r2SCAN on HSE06 geometries run on wurtzite GaN, Mn atom occupying a Ga lattice site adjacent to a B atom occupying a Ga lattice site, charge -1, spin 5/2, about C1 symmetry, nucleus: Ga with 4 N at 1.90 to 1.96 Å, 3.24 Å from the atom with the most spin finished: nuclear quadrupole coupling constant (NQCC) of gallium-69 = -12.4 MHz, site spin magnetisation (Voronoi-cell integration) = 0.010 electrons